First-principles data

According to LC-ωPBE-D3(BJ)/SMD//B3LYP-D4 with no outer waters, the aqueous conversion of [Al(C6H4O2)2(H2O)2]⁻ (octahedral, singlet, ligand bound by 4 phenolic O) to [Al(C6H4O2)(C6H5O2)(OH)]⁻ (tetrahedral, singlet, ligand bound by 3 phenolic O, protonated at phenolic O) (balanced by liquid water; ligand, in any protonation state: catecholate) (remark: not checked against measurements) has a standard Gibbs free energy change at 25 °C of 6.1 kJ mol⁻¹.

According to LC-ωPBE-D3(BJ)/SMD//B3LYP-D4 with no outer waters, the aqueous conversion of [WOF(OH)2(H2O)2] (distorted octahedral, doublet) to [WOF(OH)2(H2O)] (trigonal bipyramidal, doublet) (H₂O(l) used to balance the equation) (remark: not checked against measurements) has a standard Gibbs free energy change at 25 °C of 6.2 kJ mol⁻¹.